Simulation summary

crystal & symmetry & system & method & remark & result \\
\hline
W3Mn2 & P4/mmm & double counting: fixed, bands: r2scan, kelvin: 600 & r2SCAN+DMFT at 600 K with a fixed double counting, paramagnetic, with an assumed rate for phonons & with mostly assumed scattering & ρ_DMFT(600 K) 32.5 μΩ-cm; paramagnetic DMFT Seebeck coefficient at 600 K 14 μV K⁻¹ \\
TaFeB3 & Cmcm & - & r2SCAN+DMFT at 600 K with a fixed double counting, paramagnetic, with an assumed rate for phonons & with mostly assumed scattering & ρ_DMFT(600 K) 76 μΩ-cm \\
MnFe3Al4 & I4/mmm & double counting: fixed, bands: r2scan, kelvin: 600 & r2SCAN+DMFT at 600 K with a fixed double counting, paramagnetic, with an assumed rate for phonons & - & ρ_DMFT(600 K) 62 μΩ-cm; paramagnetic DMFT Seebeck coefficient at 600 K -3 μV K⁻¹ \\
Fe3Ir & P4/mmm & - & r2SCAN+DMFT at 600 K with a fixed double counting, paramagnetic, with an assumed rate for phonons & - & ρ_DMFT(600 K) 70 μΩ-cm; DFT+DMFT thermopower S(600 K) 2.1 μV K⁻¹ \\
FeIr3 & Pm-3m & - & r2SCAN+DMFT at 600 K with a fixed double counting, paramagnetic, with an assumed rate for phonons & with mostly assumed scattering & ρ_DMFT(600 K) 11 μΩ-cm; DFT+DMFT thermopower S(600 K) 1.1 μV K⁻¹ \\
Dy3Pt5Ga6 & Immm & double counting: fixed, bands: r2scan, kelvin: 600 & r2SCAN+DMFT at 600 K with a fixed double counting, paramagnetic, with an assumed rate for phonons & with mostly assumed scattering & ρ_DMFT(600 K) 39 μΩ-cm; DFT+DMFT thermopower S(600 K) 1.2 μV K⁻¹ \\
TiVFe6 & P4/mmm & double counting: fixed, bands: r2scan, kelvin: 600 & r2SCAN+DMFT at 600 K with a fixed double counting, paramagnetic, with an assumed rate for phonons & - & ρ_DMFT(600 K) 99 μΩ-cm; paramagnetic DMFT Seebeck coefficient at 600 K 9 μV K⁻¹ \\
HoFeRu & Imma & - & r2SCAN+DMFT at 600 K with a fixed double counting, paramagnetic, with an assumed rate for phonons & - & ρ_DMFT(600 K) 95 μΩ-cm \\
Zr3TaCo8 & R3m & - & r2SCAN+DMFT at 600 K with a fixed double counting, paramagnetic, with an assumed rate for phonons & with mostly assumed scattering & ρ_DMFT(600 K) 56 μΩ-cm; DFT+DMFT thermopower S(600 K) -6.9 μV K⁻¹ \\
Fe4CoGe & P4/mmm & - & r2SCAN+DMFT at 600 K with a fixed double counting, paramagnetic, with an assumed rate for phonons & - & ρ_DMFT(600 K) 125 μΩ-cm; paramagnetic DMFT Seebeck coefficient at 600 K 7 μV K⁻¹ \\
Sc5ZrCo4 & P4/mmm & double counting: fixed, bands: r2scan, kelvin: 600 & r2SCAN+DMFT at 600 K with a fixed double counting, paramagnetic, with an assumed rate for phonons & with mostly assumed scattering & ρ_DMFT(600 K) 64.4 μΩ-cm; paramagnetic DMFT Seebeck coefficient at 600 K -30 μV K⁻¹ \\
Fe5Ir & Cmmm & - & r2SCAN+DMFT at 600 K with a fixed double counting, paramagnetic, with an assumed rate for phonons & - & ρ_DMFT(600 K) 70 μΩ-cm; paramagnetic DMFT Seebeck coefficient at 600 K 2 μV K⁻¹ \\